{"formula": "carbon vacancy close to the interface between a SiO2 overlayer and 4H-SiC(11-20)", "case": "4H-SiC side of interface 1, depth 0.7 Å, site with 4 Si neighbors", "xc": "TASK", "remark": "one site in one model; includes a wider rearrangement of the stack; not converged with the cell's size; the same calculation in HSE06 missed its lab check", "transition level above valence band of 4H-SiC (+2/+1) [eV]": 0.82}